{"formula": "α-quartz SiO2(0001) with 9.7 geminal silanols per nm²", "case": "etch step (*O)SiF3 + NH3(g) → *OH + SiF3(NH2)(g) (NH3 breaking the last Si-O back bond; once the site has reacted with 1 HF), 1.44 nm² cell", "xc": "HSE06-D3(BJ)//r2SCAN+rVV10 with a ωB97M-V cluster correction", "remark": "not checked against measurements; a better way to the gas may need less", "desorption energy of the gaseous product [eV]": 0.81}